{"formula": "SiO2/4H-SiC (polar faces)", "case": "Si atom (bonded to 4 O at 1.61 to 1.62 Å; 4.2 Å from the defect's centre; 5.1 Å into the amorphous SiO2 from the interface at the C face (000-1) of 4H-SiC) at interstitial H (charge +1; 3.8 Å into the amorphous SiO2 from the interface at the Si face (0001) of 4H-SiC) in a stack", "xc": "PBEsol ΔSCF on HSE06 geometries", "remark": "atoms' shifts narrowly missed their lab check; one small model of the interface; a bond of the stack has broken; the frozen core made Si's shifts 12% too large in test molecules", "change in the same atom's Si 2p binding energy on introducing the defect [eV]": 0.43, "Si 2p binding-energy shift excluding final-state screening, vs. the same atom with no defect [eV]": 0.46, "screening part of the defect-induced Si 2p core-level shift (same atom, with vs. without the defect) [eV]": -0.03}
{"formula": "elemental silicon", "case": "Au-H pair (Au_Si–H_i), charge -2, atom: Si with 3 Si at 2.32 to 2.34 Å and 1 Au at 2.40 Å, 2.4 Å from the defect", "xc": "r2SCAN ΔSCF", "remark": "such values missed their lab check; one k-point can split like atoms by about 0.3 eV; the frozen core may make Si's shifts 10 to 20% too large", "ΔEB(Si 2p) relative to the perfect crystal [eV]": -1.12, "initial-state Si 2p binding-energy shift with respect to the pristine crystal [eV]": -1.01, "final-state term of the Si 2p CLS (referenced to the defect-free bulk) [eV]": -0.11}
{"formula": "SiO2/Si(001) stack (structure 2)", "case": "Si atom (bonded to 4 Si at 2.35 to 2.36 Å; 9.2 Å into the Si from the interface) in a stack", "xc": "r2SCAN ΔSCF on HSE06 geometries", "remark": "atoms' shifts narrowly missed their lab check; one small model of the interface; the frozen core made Si's shifts 12% too large in test molecules", "Si 2p binding energy shift relative to the average inside the Si layer [eV]": 0.01}